First-principles data

NbVB4 (Immm) was studied in AM05 (remark: doubtful: it includes the strain energy of another functional's geometry), where its energy of mixing from NbB2 and VB2 in the P6/mmm structure equals 34.08 meV/atom.